amorphous InGaZnO4 of low density (5.24 g/cm³), O atom (neighbours Ga at 1.91 Å (which has 4 O), Zn at 1.95 Å (4 O), In at 2.17 Å (5 O)), defect-free, quenched sample 1, 1 eV broadening, energy scale calibrated to ZnO's measured peak | r2SCAN with half a core hole (remark: such values missed their lab check; a learned potential made the glass) | O K-edge absorption threshold (taken at a cross-section of 0.25 Mb) 531.64 eV | E_centroid (O K-edge XAS, 528–548 eV) 538.57 eV | energy position of peak 1 of 3 in the O K-edge X-ray absorption near-edge structure 534.3 eV | absorption peak position E_peak at the O K edge (peak 2 of 3) 536.8 eV | O K-edge photoabsorption peak location (no. 3 of 3) 540.8 eV
polar orthorhombic (Pca21) HfO2 with La on 6.25% of the cation sites and compensating vacancies on 1.56% of the O sites, (001) film at +2% biaxial strain, one quasi-random Hf30La2O63 cell, single domain, axis 1 the long one and 3 along the polarization as counted from fluorite | r2SCAN+rVV10 (remark: not checked against measurements) | effective piezoelectric coefficient d33,f of a clamped film along the film normal -6.29 pm/V
amorphous Si3N4 film surface with NH2 and NH site densities of 4.3 and 4.3 nm⁻², respectively, reaction [C5H7O2]* + Mo(cht)(CO)3 → [C5H7O2]Mo(cht)(CO)2* + CO (Mo(cht)(CO)3 = tricarbonyl(cycloheptatriene)molybdenum) at a full inhibitor layer of acetylacetone (enol) (bound by Hacac + NH2* → C5H7O2* + NH3; 3.4 per nm²), less one molecule per cell,, 1.16 nm² cell | ωB97M-V//r2SCAN+rVV10 (remark: not checked against measurements; an unconfirmed saddle; its edge-sharing tetrahedra may be unusually reactive; one patch of a glass that a learned potential made; the slab has a lower form) | saddle-point energy relative to the isolated reactants 0.86 eV | E_TS − E_IS, with the adsorbed state as initial state (IS) 1.72 eV
gas-phase silylation Ru(C2H5)Cp(CO)2 + SiH4 → Ru(C2H5)(SiH3)(CO)2 + CpH | r2SCAN-D4//ωB97X-D3(BJ) (remark: not checked against measurements) | ΔH‡ (298 K, singlet path, vs. separated reactants) 165.7 kJ/mol
dissociative ionization of gaseous TiF4(C2H4) to TiF4⁺ + C2H4 + 2e⁻ by electron impact | PBE0-D3(BJ)//ωB97X-D3(BJ) (remark: not checked against measurements) | thermodynamic energy threshold E_thr at 0 K 14.45 eV
an O vacancy near the interface of amorphous HfO2 on amorphous InGaZn4O7, 0.9 Å into the amorphous InGaZn4O7 from interface 2, at a site bonded to 1 Hf + 1 In + 2 Zn | HISS (remark: one site in one model; the same calculation in HSE06 missed its lab check) | +1/0 CTL referenced to the VBM of amorphous InGaZn4O7 2.20 eV
Ti2CN in I41/amd, Al on Ti's site, an ordered alloy | optB86b-vdW on r2SCAN geometries (remark: not checked against measurements) | dissolution energy of Al with elemental bulk Al and Ti as reference states 2.24 eV
α-cristobalite SiO2(101) with a single-silanol density of 4.9 nm⁻², band of the symmetric C-H stretch of CH3 bonded to C (2 modes per cell) at the reacting site after the step O-H* + Hf(MeCp)2Me(OMe) → O-Hf(MeCp)2(OMe)* + CH4, 1.6 nm² cell | GGA-PBEsol (remark: such values missed their lab check in r2SCAN+rVV10; the product may have lower forms) | intensity-weighted band centre (harmonic) 2953 cm-1